DFT results

According to LDA, Ti2MoAu (Fm-3m) has a volume of 15.3 Å³ per atom.
At the PBEsol level, Ba4S3Se (Pm-3m, #221) shows an elastic constant C44 of 17.46 GPa, a Poisson's ratio (Hill average) of 0.264, a longitudinal speed of sound in a polycrystal of 4.120 km/s, a transverse speed of sound in a polycrystal of 2.334 km/s and an elastic Debye temperature of 241.9 K.